Calculations on As substituting for Ge (site 1 of 2) in Si3CGe2 in P3m1 (1 in 8) with PBEsol yield an electronic DOS in a window of about ±0.4 eV centered on the Fermi energy of 0.159 states/eV per atom. With HSE06+D3(BJ), we obtain for W substituting for Mo in Nb2Mo2O11 in R-3m (1 in 4) a calculated max. energy gap near EF of 3.544 eV and a calculated highest occupied to lowest unoccupied eigenvalue gap of 3.544 eV. With OFR2, we obtain for a neutral missing calcium atom in Ca2 Ge3 Ni1 Pt4 in P-4m2, No. 115 (30-atom supercell) an electronic DOS in a window of about ±0.4 eV centered on the Fermi energy of 0.648 states/eV per atom. Calculations on a (100)-oriented surface of Ba1 In3 Zn1 in I4mm, No. 107 (thickness t = 7.1 Å) with r2SCAN yield a γ_surf of 0.71 J/m².